Calculated properties

Calculations on amorphous Al47Hf29Si24 oxide with r2SCAN+rVV10 (remark: a learned potential made the glass) yield a mass density of 4.985 g/cm^3, an E-modulus of 132 GPa, a mean coordination of the cations of 4.95, a mean bond length of 1.884 Å and a formation energy per atom (E_form) of -3.28 eV/atom.

Calculations on amorphous Te0.53S0.25Ga0.22 with r2SCAN+rVV10 (remark: a learned potential made the glass) yield a mass density of 4.889 g/cm^3, an E-modulus of 24.9 GPa, a mean number of nearest neighbours of 2.71, a mean bond length of 2.546 Å and a formation energy per atom (E_form) of -0.270 eV/atom.

Calculations on amorphous Al0.67Si0.16Ba0.12Sr0.05O1.5 with r2SCAN+rVV10 (remark: a learned potential made the glass) yield a mass density of 3.399 g/cm^3, an E-modulus of 96.7 GPa, a mean coordination of the cations of 4.81, a mean bond length of 2.027 Å and a formation energy per atom (E_form) of -3.22 eV/atom.

With r2SCAN+rVV10, we obtain for amorphous As40Te60 (remark: a learned potential made the glass) a mass density of 5.371 g/cm^3, an E-modulus of 19.1 GPa and a formation energy per atom (E_form) of 0.116 eV/atom.

Calculations on amorphous La68Hf32 oxynitride with 23% N with r2SCAN+rVV10 (remark: a learned potential made the glass) yield a mass density of 7.177 g/cm^3, an E-modulus of 85.8 GPa, a mean coordination of the cations of 6.11, a mean bond length of 2.377 Å and a formation energy per atom (E_form) of -3.19 eV/atom.

Calculations on amorphous Co68P16Si16 with r2SCAN (remark: a learned potential made the glass) yield a mass density of 7.524 g/cm^3, a mean number of nearest neighbours of 11.5, a mean bond length of 2.467 Å and a formation energy per atom (E_form) of -0.199 eV/atom.

Calculations on amorphous La0.29Te0.71O1.86 with r2SCAN+rVV10 (remark: a learned potential made the glass) yield a mass density of 5.630 g/cm^3, an E-modulus of 44.4 GPa, a mean coordination of the cations of 4.90, a mean bond length of 2.200 Å and a formation energy per atom (E_form) of -1.85 eV/atom.

With r2SCAN+rVV10, we obtain for amorphous silicon magnesium oxynitride (Si0.62Mg0.38O0.572N0.699) (remark: a learned potential made the glass) a mass density of 2.913 g/cm^3, an E-modulus of 159 GPa, a mean coordination of the cations of 4.21, a mean bond length of 1.858 Å and a formation energy per atom (E_form) of -1.93 eV/atom.

With r2SCAN, we obtain for amorphous Co38B25Ta19Ni18 (remark: a learned potential made the glass) a mass density of 10.87 g/cm^3, a mean number of nearest neighbours of 11.8, a mean bond length of 2.461 Å and a formation energy per atom (E_form) of -0.138 eV/atom.

With r2SCAN, we obtain for amorphous Fe0.81B0.13Y0.06 (remark: a learned potential made the glass) a mass density of 7.082 g/cm^3, a mean number of nearest neighbours of 12.1, a mean bond length of 2.569 Å and a formation energy per atom (E_form) of 0.0586 eV/atom.

Calculations on amorphous Ge24Te76 with r2SCAN+rVV10 (remark: a learned potential made the glass) yield a mass density of 5.318 g/cm^3, an E-modulus of 18.2 GPa, a mean number of nearest neighbours of 2.56, a mean bond length of 2.695 Å and a formation energy per atom (E_form) of 0.0736 eV/atom.

Calculations on amorphous Te0.42Sb0.36Se0.22 with r2SCAN+rVV10 (remark: a learned potential made the glass) yield a mass density of 5.606 g/cm^3, an E-modulus of 19.8 GPa, a mean number of nearest neighbours of 2.58, a mean bond length of 2.802 Å and a formation energy per atom (E_form) of -0.0633 eV/atom.